| Compound | Symmetry | System | Method | Remark | Result |
|---|---|---|---|---|---|
| CHf₃N₃Ti | No. 123 | - | DFT-PBEsol | without LO-TO splitting | highest zone-center phonon frequency 714 cm-1 |
| AuCdNi₂ | No. 123 | - | HSE12s | - | computed band gap 0.00 eV |
| Ga₃MnRu₄ | No. 166 | at the lattice parameters of MnCo₄Ga₃ | DFT-r2SCAN | - | density of states within about 0.2 eV of the Fermi level 0.568 states/eV per atom; spin polarisation near the Fermi level 28.45 %; largest spin moment on one atom 2.650 μB |
| Au₅Lu | No. 216 | - | HSEsol | - | computed band gap 0.00 eV |
| CsRbCaCl4 | I4mm | - | DFT (LDA) | without LO-TO splitting | highest zone-center phonon frequency 337 cm-1 |
| silver(I) metaphosphate | No. 12 | - | r²SCAN+D4 | - | hole mass (harmonic mean over directions) 1.138 m_e |
| Au₂CuIn₂Sn | No. 115 | - | PBEsol+SOC | - | density of states within about 0.2 eV of the Fermi level 0.381 states/eV per atom |
| Al₄LaRhSi₂ | No. 123 | - | DFT-r2SCAN | - | formation energy -0.69 eV/atom |
| HgPd₂Pt₂ | No. 71 | - | DFT-PBEsol | - | elastic Debye temperature 232.8 K |
| Hf₂SSe₅Zr | No. 156 | at p = 0.5 GPa | DFT-HSE06 | - | computed smallest direct gap 1.730 eV |
| Se₅V₂ | No. 11 | - | TASK | - | density of states within about 0.4 eV of the Fermi level 0.360 states/eV per atom; spin polarisation near the Fermi level 47.20 %; largest spin moment on one atom 1.777 μB |
| Ga₅P₄Sb | No. 44 | (100) biaxial strain, ε = -0.5% | mBEEF | - | mean in-plane stress, positive in tension -0.909 GPa |
| Cl₄HgK₂ | No. 12 | - | DFT-PBEsol | - | computed band gap 2.38 eV |
| Al₅AsP₂Sb₂ | No. 160 | - | r²SCAN+SOC | - | volume 24.4 Å³/atom |
| Ag₂Cl₆PbSn | No. 146 | - | r²SCAN+SOC | - | volume 28.1 Å³/atom |
| indium monobismuthide | No. 216 | - | DFT-PBEsol | - | density of states within about 0.2 eV of the Fermi level 0.104 states/eV per atom; shear modulus (Hill average) 13.98 GPa; Young's modulus (Hill average) 37.10 GPa; Poisson's ratio (Hill average) 0.327; longitudinal speed of sound in a polycrystal 2.770 km/s; transverse speed of sound in a polycrystal 1.406 km/s |